Computed values

A surface Pt atom (bonded to 9 Pt, and to O of the adsorbate; 1.2 Å below the adsorbate-free surface's top heavy atom) beside reacted acetic acid (split into C2H3O (on O and Pt) and OH (on Pt)) on Pt(111), with a quarter layer of O in fcc hollows (2×2) (coverage 0.94 per nm²) was studied in r2SCAN ΔSCF on r2SCAN+rVV10 geometries (remark: other products may be lower), where its Pt 4f7/2 BE (vs. E_F, one-point calibration to experiment) equals 71.17 eV, its binding energy offset of the platinum 4f7/2 photoemission peak from the substrate's own peak equals 0.11 eV, its initial-state contribution to the substrate-referenced platinum 4f7/2 binding-energy shift equals 0.04 eV and its final-state (screening) contribution to the Pt 4f7/2 binding energy shift from the substrate line equals 0.07 eV.